Calculated properties

According to r2SCAN+rVV10, ZrRu(110) [Pm-3m] on a Na2PtO2(001) [Immm] substrate has a closest atomic contact across the interface of 2.23 Å and an interface dipole potential of 3.16 eV.

According to r2SCAN+rVV10 with HSE06 band edges, a SrNiF6(10-10) [R-3m]/lanthanum phosphide (100) [Fm-3m] junction has a valence band offset (film relative to the substrate) of -3.52 eV and a conduction band offset (film relative to the substrate) of 0.24 eV.